tetragonal NiFe₄ (I4/m); DFT (r2SCAN); elastic constant (C16): 35.9 GPa